Simulation summary

Si(111) with one H bonded to every outermost Si atom, etch step (*Si)GeBr3 + H(g) → *Si• + GeHBr3(g) (H• breaking the last Ge-Si back bond, from the Ge side), 1.15 nm² cell by HSE06-D3(BJ)//r2SCAN+rVV10 (remark: not checked against measurements) → adsorption energy of the reactant in the initial state, negative when bound -0.01 eV, overall reaction energy, separated reactants to separated products -0.17 eV